Computed values

Task: estimate the r²SCAN+SOC result for Nb2VSi2(101) surface (P4/mbm) (12.4 Å film).
Answer: DOS within ~0.2 eV of E_F 0.625 states/eV per atom

Task: estimate the SevenNet-0 (machine-learned potential) result for V5MnRu4 (P4/mmm).
Answer: mean atomic volume 13.3 Å³ per atom

Q: What does r²SCAN+rVV10 give for the (11-20) surface of Hf2PdNi3Al2 (P3m1) (6.1 Å film)?
A: The E_surf is 2.41 J/m^2.

Q: What does r2SCAN give for a neutral Cu-on-Sc antisite in ScCu4Al (F-43m) (24-atom cell)?
A: The avg. 1NN radial relaxation around the defect (+ outward, − inward) is -0.067 Å and the maximum host-atom displacement is 0.219 Å.

Q: What does BEEF-vdW give for FePtPd3Ni3 (P-4m2)?
A: The DOS within ~0.4 eV of E_F is 1.176 states/eV per atom, the degree of spin polarisation around E_F is -52.44 % and the maximum local spin moment is 3.094 Bohr magnetons.

Task: estimate the r2SCAN result for WPt2Ni2(100) surface (C2/m) (9.0 Å film).
Answer: DOS within ~0.2 eV of E_F 0.834 states/eV per atom

Task: estimate the r2SCAN result for a neutral Fe vacancy (site 2 of 3) in Fe5Al2 (R-3m) (28-atom cell).
Answer: avg. 1NN radial relaxation around the defect (+ outward, − inward) -0.034 Å and maximum host-atom displacement 0.161 Å

Q: What does HSE06 give for Cs3RbPt2Bi4 (Amm2)?
A: The ΔH_f is -0.48 eV atom⁻¹.

Q: What does BEEF-vdW give for a neutral C-on-Co antisite in LaCoC (P4_2/mmc) (24-atom cell)?
A: The DOS within ~0.4 eV of E_F is 0.541 states/eV per atom, the degree of spin polarisation around E_F is -14.00 %, the net spin magnetic moment per cell is 1.116 Bohr magnetons and the maximum local spin moment is 1.098 Bohr magnetons.

Task: estimate the HSE06 result for a (010)-oriented surface of cobalt pyrovanadate (Co2V2O7) (C2/m) (8.5 Å film).
Answer: calculated E_gap 3.38 eV

Task: estimate the r2SCAN result for Mg4Au5Al (P4/mmm).
Answer: a-axis lattice constant 3.249 Å, unit-cell edge length c 16.28 Å, ρ_calc 10.71 g/cc, mean nearest-neighbour distance 2.797 Å and minimum atomic pair distance r_min 2.737 Å

Q: What does rVV10 give for a freestanding sheet of SnZnSe2 (P6_3mc) (1 layer)?
A: The ΔH_f is -0.35 eV atom⁻¹.

Q: What does TASK give for RbCl2(100) surface (I4/mmm) (9.0 Å film)?
A: The calculated smallest valence-to-conduction band gap at the same k-point is 2.816 eV.

Task: estimate the HSE06 result for Hf substituting for Nb (3-fold site) in Nb3GaC2 (P63/mmc) (1 in 24).
Answer: DOS within ~0.4 eV of E_F 0.234 states/eV per atom

Q: What does r2SCAN give for the (100) surface of SrCuNiF6 (C2) (8.1 Å film)?
A: The VBM depth below vacuum is 6.65 eV.

Task: estimate the HISS result for a freestanding sheet of SnTeS4 (Pmn2_1) (1 layer).
Answer: calculated E_gap 1.60 eV

Q: What does LDA give for HfPd4In3 (I4/mmm) (remark: doubtful: the k-mesh, or the interpolation on it, may be too coarse)?
A: The DOS within ~0.4 eV of E_F is 0.337 states/eV per atom.

Task: estimate the r²SCAN-L result for Hf2Te3Se5 (Pm).
Answer: DOS within ~0.4 eV of E_F 0.151 states/eV per atom and enthalpy of mixing ΔH_mix from the P4/mcc end members HfTe4 and HfSe4 -1.835 meV/atom

Task: estimate the SevenNet-0 (machine-learned potential) result for Rb2CaZn2Se4 (C2/m).
Answer: Voigt–Reuss–Hill shear modulus 10.77 GPa, isotropic Young's modulus in the Voigt–Reuss–Hill (VRH) scheme 27.73 GPa, Poisson's ratio (Voigt–Reuss–Hill average) 0.287, polycrystalline P-wave velocity 2.942 km s⁻¹, transverse acoustic velocity v_T in polycrystalline form 1.608 km s⁻¹ and θ_D from elastic constants 173.5 K

Q: What does PBEsol give for Fe3Co2(001) surface (I4/mmm) (14.1 Å film)?
A: The E_surf is 2.99 J/m^2.

Task: estimate the MACE-MPA-0+D3(BJ) (machine-learned potential) result for BeHgS2 (I-42d) (remark: without LO-TO splitting).
Answer: maximum zone-center phonon frequency (no LO-TO splitting) 497 cm⁻¹

Task: estimate the r2SCAN result for ZrIrP(100) surface (Pnma) (6.5 Å film).
Answer: DOS within ~0.2 eV of E_F 0.364 states/eV per atom

Task: estimate the HSE06+D3 result for a freestanding sheet of GeSSe (Pmm2) (3 layers).
Answer: calculated smallest valence-to-conduction band gap at the same k-point 0.801 eV

Q: What does r2SCAN give for SrMgGe3(110) surface (Cmcm) (8.5 Å film)?
A: The DOS within ~0.2 eV of E_F is 0.274 states/eV per atom.